DFT results

compound  symmetry  method  remark  formation energy [eV per atom]
rhombohedral indium molybdenum oxide In6MoO12  R-3  PBEsol  -  -1.73
Pb3HfSn2O9  Cmmm  PBE  doubtful: it includes the strain energy of another functional's geometry  -1.71